First-principles data

r²SCAN run on Fe2P-type Pd2Ge(20-21) surface finished: surface energy per unit area = 1.3 J/m^2
r²SCAN run on orthorhombic strontium scandate(110) surface [Cmcm] finished: surface energy per unit area = 1.1 J/m^2